DFT results

AuCu<sub>3</sub>Sn<sub>4</sub> [C2/m], -1.6% biaxial strain in the (100) plane by DFT (LDA) => density of states within about 0.2 eV of the Fermi energy 0.318 states/eV per atom
PbZn<sub>4</sub>SSe<sub>4</sub> [I-4m2] by GAM => average electron effective mass 0.57 m0